At the MACE-MPA-0 (machine-learned potential) level, orthorhombic PtOsO4 (Cmmm) shows a shear modulus (Hill average) of 52.73 GPa and a Young's modulus (Hill average) of 145.0 GPa.

At the GGA-PBEsol level, the (001) surface of rock-salt CaS (Fm-3m) (11.3 Å film) shows a mean distance to the nearest neighbour of 2.790 Å, a distance between the film's outermost nuclei of 8.518 Å and a shortest distance between two atoms of 2.760 Å.

At the DFT-LDA level, monoclinic Al2Zn2MgSi3N8 (Pm) shows an energy of formation of -1.26 eV/atom.

According to GGA-PBEsol, the monoclinic AuRbI3(100) surface (C2/m) (slab thickness = 17.6 Å) has a computed smallest direct gap of 0.523 eV.

At the AM05 level, Se replacing As in monoclinic In3AsSb2 (Cm) (1/5 substitution) (remark: doubtful: it includes the strain energy of another functional's geometry) shows a substitution energy of -0.37 eV.

At the GGA-PBE level, the (010) surface of Ga5As4Sb (Cm) (4.1 Å film) shows a mean distance to the nearest neighbour of 2.464 Å, a distance between the film's outermost nuclei of 3.134 Å and a shortest distance between two atoms of 2.439 Å.

According to PET-OMat-S (machine-learned potential), a neutral Se monovacancy in trigonal SnNbS3Se (P3m1) (24-atom supercell, referenced to the pure elements) (remark: doubtful: it includes the strain energy of another functional's geometry) has a defect formation energy of 1.75 eV.

According to LAK, a neutral Si monovacancy (site 4 of 5) in orthorhombic MoW3GeSi7 (Pmm2) (24-atom simulation cell) has a density of states within about 0.4 eV of the Fermi level of 0.319 states/eV per atom.